Calculations on CuBaF4 [P4/mbm, no. 127] with DFT-r2SCAN yield a max. atomic spin moment ms of 0.769 μ_B. With r2SCAN+SOC, we obtain for GaIn2As2Sb [P-3m1, no. 164] (strained +1.12% in shear between [0001] and [1-100]) an electronic DOS in a window of about ±0.2 eV centered on the Fermi energy of 0.427 states/eV per atom, a strain energy per atom of 0.310 meV atom⁻¹ and a shear stress τ of 0.404 GPa.